r²SCAN+D3(BJ) predicts that an atomically thin sheet of SnS2 (bilayer, one layer rotated by 180°, S directly above S) has an ionization potential of 7.1 eV.

PBE+D3(BJ) predicts that HfZrS2TeSe (space group P3m1, No. 156) (4/4 SL) has a density of 6.241 g/cm³, a mean distance to the nearest neighbour of 2.623 Å, a lattice constant a of 3.699 Å, a lattice constant c of 48.54 Å, a mean distance from Hf to its 3 nearest neighbours of 2.538 Å and a mean distance from Zr to its 3 nearest neighbours of 2.543 Å.

r²SCAN gives Sc2TaNbRu2Fe2 (space group P4mm) (1 + 1 superlattice) (remark: doubtful: it includes the strain energy of another functional's geometry) a formation energy of -0.3 eV/atom.

DFT-LDA predicts that an atomically thin sheet of GeBiSbS4 (two monolayers stacked with a 180° twist, sulfur above germanium) (remark: doubtful) has a work function of 6.3 eV.

PBE+D3(BJ) predicts that an atomically thin sheet of TaS2 has a work function of 5.9 eV.

revPBE gives ScVSi2 (space group Pmn2_1, No. 31) a computed band gap of 0.0 eV.

GGA-PBE predicts that AlGaN2 (space group Pmn2_1, No. 31) (2/2 SL) (remark: doubtful) has a hole mass (harmonic mean over directions) of 0.876 m_e.

GGA-PBEsol gives InAlN2 (space group Pmc2_1, No. 26) a volume of 13 Å³/atom.